Computed values

Q: What does DFT (r2SCAN) give for Sr3RhIn3Sn2 (space group No. 189)?
A: The average QTAIM atomic volume of Sr is 20.1 Å^3, the average QTAIM atomic volume of Rh is 27.7 Å^3, the average QTAIM atomic volume of In is 27.6 Å^3 and the average QTAIM atomic volume of Sn is 39.0 Å^3.

Task: estimate the r2SCAN+rVV10 result for Dy4N2Te3 (space group No. 14).
Answer: average volume per atom 25.6 Å^3/atom

Task: estimate the r2SCAN+rVV10 result for BaTcBr6 (space group No. 12).
Answer: conduction-band effective mass 5.50 m_0

Task: estimate the DFT (r2SCAN) result for Zn2SnSiN4 (space group Pmn21).
Answer: G 92.5 GPa, Young modulus 237 GPa, lateral contraction ratio ν 0.28, theoretical density 5.90 g cm⁻³, bulk modulus 181 GPa and universal anisotropy index (5G_V/GR + KV/KR − 6) 0.19

Task: estimate the r2SCAN+rVV10 result for Ba2MgSnSe5 (space group No. 36).
Answer: ΔHf -1.54 eV/atom

Q: What does r2SCAN with spin–orbit coupling give for C8H12ClNO2 (space group Cc)?
A: The spin splitting of the valence band is 0.00 meV and the spin-orbit-induced spin splitting in the conduction band is 0.00 meV.

Q: What does DFT (r2SCAN) give for Nb2Mn4Ga3C3 (space group C2/c)?
A: The average partial charge on niobium by Bader partitioning is 1.44 e, the average partial charge on manganese by Bader partitioning is 0.80 e, the average partial charge on gallium by Bader partitioning is -0.45 e and the average partial charge on carbon by Bader partitioning is -1.57 e.

Q: What does DFT (r2SCAN) give for CaCdSi2O6 (space group No. 2)?
A: The average volume per atom is 13.0 Å^3/atom.

Task: estimate the r2SCAN+rVV10 result for K3PaSe8 (space group I-42m).
Answer: conduction-band effective mass 9.50 m_0

Q: What does r2SCAN+rVV10 shifted to the HSE06 gap give for Pb2Bi2Se5 (space group No. 164)?
A: The ordinary refractive index at 589 nm is 5.85 and the n (E ∥ c, λ = 589 nm) is 4.97.

Task: estimate the DFT (r2SCAN) result for MgPdAu6 (space group No. 187).
Answer: ρλ product along the least favorable axis 12.0 ×10⁻¹⁶ Ω m²

Task: estimate the DFT (r2SCAN) result for WFe4Ir (space group No. 216).
Answer: intraband plasma frequency 3.40 eV, √⟨v_F²⟩ 2.96 ×10⁵ m/s, product of electrical resistivity ρ and carrier mean free path λ 13.3 ×10⁻¹⁶ Ω m² and current spin polarization 8 %